Computed values

Rh3TlSn2 (space group P6/mmm) by r2SCAN -> enthalpy of formation -0.38 eV per atom
Al₂Au₂Ba (space group I4/mmm) by r2SCAN -> enthalpy of formation -0.67 eV per atom
Pb₂V₂O₇ (lead pyrovanadate) (space group C2/c) by r2SCAN+rVV10 -> enthalpy of formation -2.21 eV per atom [experiment: Pb2V2O7 (P21/c): formation enthalpy -2133 kJ/mol (298 K)]
W₂NbCsO₉ (space group Cmm2) by HSE06 -> enthalpy of formation -2.35 eV per atom
BiNaTe₂ (space group I4₁/amd) by r2SCAN+rVV10 -> enthalpy of formation -0.59 eV per atom
Be₃Pd₂Ni (space group P4/mmm) by r2SCAN -> enthalpy of formation -0.52 eV per atom
Sr3As11P3 (space group P21) by r2SCAN+rVV10 -> enthalpy of formation -0.50 eV per atom
Cs2GaBrF4 (space group P4/mmm) by r2SCAN+rVV10 -> enthalpy of formation -2.81 eV per atom